Calculated properties

[PBEsol] Cs2PdF6 [Fm-3m] (remark: without LO-TO splitting): top optical phonon = 582 cm⁻¹
[PBEsol] ordered In0.5Ga0.5SnO3 [R3]: hole mass (harmonic mean over directions) = 1.856 m_e